DFT results

Formula; Symmetry; Case; Theory; Remark; Result
HfAsP; P4/nmm, tetragonal; scandium on the hafnium site, 1 in 8; optB88-vdW; -; density of states within about 0.4 eV of the Fermi level 0.328 states/eV per atom
GaBP₂(112̄0) slab; P3m1, trigonal; 5.2 Å film; LDA; doubtful: it includes the strain energy of another functional's geometry; surface energy 0.84 J/m2
Sc4RhCu2Ga; R-3m; (10-10) surface, 6.6 Å film; HSE06; -; density of states within about 0.2 eV of the Fermi level 0.472 states/eV per atom
PbGe₂F₆(010) slab; C2/m, monoclinic; 6.9 Å film; LDA; doubtful: the cells may differ in a second way, such as a distortion that only some of them made, so their differences needn't come from the stated change; electron affinity 2.83 eV
TiPt4; -; (001) film, about 14 Å thick (on the ordered crystal's own axes); LDA; -; density of states within about 0.2 eV of the Fermi level 0.892 states/eV per atom
NiCu₂Sn₄(001) slab; C2/m, monoclinic; 15.4 Å film; r²SCAN; -; "mean distance to the nearest neighbour 2.593 Å; distance between the film's outermost nuclei 13.49 Å; shortest distance between two atoms 2.520 Å"
PbSnSSe; P2/m; neutral Se vacancy, 32-atom cell, from the pure elements; r2SCAN+SOC; doubtful: it includes the strain energy of another functional's geometry; formation energy 1.49 eV
Cd₃S₂O; Cc, monoclinic; -; HSEsol; -; calculated band gap 1.45 eV